DFT results

Crystal & System & Functional & Minimum Mn-Cu distance [angstrom] & Bader charge q_B of the Mn impurity [e] & Additional expansion perpendicular to the boundary plane vs. the clean boundary [angstrom] & Magnetic moment at the Mn solute site [μB] \\
\hline
Mn-doped Σ5 (001) twist grain boundary of fcc Cu & replacing Cu, 3.13 solute atoms per nm² & r2SCAN & 2.65 & 0.76 & 0.08 & 4.09 \\